First-principles data

Q: What does Hartree-Fock give for a neutral Zn antisite on the Ga site in monoclinic Zn₃GaAlN₄ (Cc) (36-atom cell)?
A: The computed highest occupied to lowest unoccupied eigenvalue gap is 8.413 eV.

Task: estimate the vdW-DF2 result for a neutral vacant Ge site (next to 1 Si and 3 Sn) in monoclinic ordered Sn₀.₅Si₀.₁₂₅Ge₀.₃₇₅ (Pm) (32-atom cell).
Answer: computed highest occupied to lowest unoccupied eigenvalue gap 0.000 eV

Task: estimate the HSE06 result for a Mg substitutional on Mo in scheelite-type SrMoO₄ (I4₁/a) (1 in 4).
Answer: computed highest occupied to lowest unoccupied eigenvalue gap 2.971 eV, total spin moment ms of the cell 4 μ_B and highest spin magnetic moment among all atomic sites 0.735 μ_B

Q: What does r²SCAN give for an Y substitutional on La (16-fold site) in monoclinic La₃NPSb (P2₁/m) (1 in 12)?
A: The computed highest occupied to lowest unoccupied eigenvalue gap is 0.052 eV.

Q: What does HSE06 give for a neutral vacant F site in rhombohedral TlCrF₆ (R3̄) (32-atom cell)?
A: The computed highest occupied to lowest unoccupied eigenvalue gap is 1.372 eV, the total spin moment ms of the cell is 11 μ_B and the highest spin magnetic moment among all atomic sites is 2.857 μ_B.

Task: estimate the PBEsol result for Sn substituting for B (site 1 of 2) in Ga3B4P7 (I-4m2) (25% Sn).
Answer: computed highest occupied to lowest unoccupied eigenvalue gap 0.000 eV

Task: estimate the HSE06 result for a neutral native Rb interstitial in orthorhombic Rb₂PdCl₃I (Amm2) (28-atom cell).
Answer: computed highest occupied to lowest unoccupied eigenvalue gap 0.000 eV

Q: What does r2SCAN+rVV10 give for a Rh substitutional on In in TlSe-type In₀.₅Ga₀.₅Te (I4/mcm) (1 in 8) (remark: doubtful: the run may have ended in a false, metastable or unconverged electronic or spin state)?
A: The computed highest occupied to lowest unoccupied eigenvalue gap is 0.000 eV.

Task: estimate the HSE06 result for a Co substitutional on Au in tetragonal Ba₅Au₂O₈ (I4/mmm) (1 in 4).
Answer: computed highest occupied to lowest unoccupied eigenvalue gap 2.571 eV, total spin moment ms of the cell 2 μ_B and highest spin magnetic moment among all atomic sites 1.856 μ_B

Q: What does PBE0 give for a N substitutional on O (site 5 of 6) in rhombohedral Cd₃InGaO₆ (R3m) (16.7% N)?
A: The computed highest occupied to lowest unoccupied eigenvalue gap is 0.000 eV and the total spin moment ms of the cell is 1 μ_B.

Task: estimate the PBEsol result for As substituting for Te in Zn3S2Te (P63mc) (1 in 6).
Answer: computed highest occupied to lowest unoccupied eigenvalue gap 0.000 eV

Task: estimate the PBEsol result for a S substitutional on Si in hexagonal WSi₂ (P6₂22) (5.56% S).
Answer: computed highest occupied to lowest unoccupied eigenvalue gap 0.000 eV

Q: What does r²SCAN give for a Fe substitutional on Mn in Ruddlesden-Popper Sr₃Mn₂O₇ (1 in 8) (remark: not the ground state; doubtful)?
A: The computed highest occupied to lowest unoccupied eigenvalue gap is 0.000 eV.

Q: What does r2SCAN0 give for a Ru substitutional on Sn in rhombohedral CaSnO₃ (R3̄) (1 in 8)?
A: The computed highest occupied to lowest unoccupied eigenvalue gap is 3.557 eV, the total spin moment ms of the cell is 2 μ_B and the highest spin magnetic moment among all atomic sites is 1.416 μ_B.

Q: What does HSE06 give for a Ge substitutional on Sb (site 2 of 2) in orthorhombic ordered In₀.₅Ga₀.₅As₀.₆₂₅Sb₀.₃₇₅ (Amm2) (1 in 6)?
A: The computed highest occupied to lowest unoccupied eigenvalue gap is 0.000 eV.

Q: What does LDA give for a Sb substitutional on Si (site 1 of 3) in trigonal ordered Ge₀.₇₅Si₀.₂₅ (P3) (11.1% Sb)?
A: The computed highest occupied to lowest unoccupied eigenvalue gap is 0.000 eV.